Computed values

Compound	Symmetry	System	Functional	Remark	Surface energy per unit area [J m-2]
ordered Ba0.5Sr0.5Si2	Pnma, orthorhombic	(010) surface plane	r²SCAN+rVV10	-	0.68
Ca4NiAu3	Cm, monoclinic	(001) surface plane, spin-paired calculation	DFT (r2SCAN)	-	0.58
PbSi9O20	I-4, tetragonal	(101) surface plane	DFT (r2SCAN)	may be polar	1.57
ordered Hf0.5Zr0.5SeS	P3m1, trigonal	(11-20) surface plane	r²SCAN+rVV10	-	0.98
CdCN2	R-3m, rhombohedral	(11-20) surface plane	DFT (r2SCAN)	-	0.57
C49 ZrSi2	-	(111) surface plane	DFT (r2SCAN)	-	1.54
GaTiO3F	P4/m, tetragonal	(120) surface plane	DFT (r2SCAN)	-	0.63
Ag4PbMg13In2Te20	I-4, tetragonal	(111) surface plane	DFT (r2SCAN)	may be polar	0.41
Ta6CN2	P-31m	(11-22) surface	DFT-PBEsol	-	3.40
Mo3(OH)I5	C2/c, monoclinic	(11-1) surface plane	DFT (r2SCAN)	-	0.10
La4O4TeS	P-3m1, trigonal	(01-12) surface plane	DFT (r2SCAN)	-	0.52
Ni9RuCu2	P-3m1	(20-21) surface	DFT (r2SCAN)	-	2.07
Au5Bi2Sb4	P-3m1, trigonal	(10-10) surface plane	DFT (LDA)	-	0.62
YHfRe3Os	P63mc	(11-20) surface	DFT (r2SCAN)	-	2.62
Ta4Ni3Os3Rh2	Pm, monoclinic	(012) surface plane, spin-paired calculation	DFT (r2SCAN)	-	2.81
ordered GaSb0.75As0.25	I-42m, tetragonal	(211) surface plane	r²SCAN+rVV10	-	0.78
ordered Hf0.5Ti0.5Si2	Amm2, orthorhombic	(113) surface plane	DFT (r2SCAN)	-	1.61
Mo3Te3I	R-3, rhombohedral	(10-11) surface plane	DFT (r2SCAN)	-	0.20
Ta4Nb3Te14	Ama2, orthorhombic	(100) surface plane	r²SCAN+rVV10	-	0.15
Ba4Ga2O7	P21/c	(100) surface	DFT (r2SCAN)	-	0.57
BiCuI4	P4122, tetragonal	(110) surface plane	DFT (r2SCAN)	-	0.09
ordered Sc3In0.5Ga0.5	P-6m2, hexagonal	(30-31) surface plane	DFT (r2SCAN)	-	1.27
Ca12IrPb4	Im-3m, cubic	(310) surface plane	DFT (r2SCAN)	-	0.56
Cd2Zn4(NH2)3F9	Cmc21, orthorhombic	(110) surface plane	DFT (r2SCAN)	-	0.36